[PET-MAD-S 1.6 (machine-learned potential)] Cu2In [Cmcm], at 4 GPa: lowest Γ-point phonon frequency excluding acoustic modes (imaginary reported as negative) = 87.99 cm^-1
[optB88-vdW] Ag2AlCu [I4/mmm]: lowest Γ-point phonon frequency excluding acoustic modes (imaginary reported as negative) = 71.48 cm^-1
[GGA-PBEsol] La2AgAu [R-3m]: lowest Γ-point phonon frequency excluding acoustic modes (imaginary reported as negative) = 55.63 cm^-1
[GGA-PBEsol] Bi2KMg4Sb [P4/mmm], +2.4% uniaxial strain along [001]: lowest Γ-point phonon frequency excluding acoustic modes (imaginary reported as negative) = 40.89 cm^-1
[GGA-PBEsol] ordered GaP0.25As0.5Sb0.25 [I-4], -3% uniaxial strain along [110], other dimensions held: lowest Γ-point phonon frequency excluding acoustic modes (imaginary reported as negative) = 66.32 cm^-1
[r2SCAN meta-GGA] Be4CdS2Se3 [Imm2], +3% uniaxial strain along [010]: lowest Γ-point phonon frequency excluding acoustic modes (imaginary reported as negative) = 51.33 cm^-1, mean high-frequency relative permittivity = 5.592, isotropically averaged refractive index n(λ → ∞) = 2.365
[rVV10] NbZrS2Te2 [Cm]: lowest Γ-point phonon frequency excluding acoustic modes (imaginary reported as negative) = 78.60 cm^-1
[HSE06 hybrid DFT] K2SeSO5 [P1]: lowest Γ-point phonon frequency excluding acoustic modes (imaginary reported as negative) = 53.48 cm^-1